At the r²SCAN level, an In atom (bonded to 5 O; to 6 O without the defect; 3.87 Å from the defect) at interstitial H (charge +1; as a hydroxyl; nearest metals Ga at 2.4 Å, In at 2.6 Å, Ga at 2.7 Å, Ga at 3.1 Å and Ga at 3.2 Å) in amorphous indium gallium zinc oxide with an atomic ratio of In:Ga:Zn = 3:2:1 (remark: such values missed their lab check, which had only other elements; a learned potential made the glass; includes a lasting rearrangement of the glass) shows a ¹¹⁵In quadrupolar coupling constant C_Q of -209 MHz and an asymmetry ηQ of the quadrupole coupling tensor of 0.46.